Simulation summary

compound	system	method	remark	migration energy [eV]	migration volume ΔVm = ∂Em/∂P [Å3]
β-silicon nitride	diffusion of interstitial Zr, path: the lowest for long-range travel along one line, charge +2	HSE06 hybrid DFT	not checked against measurements	0.80	-0.4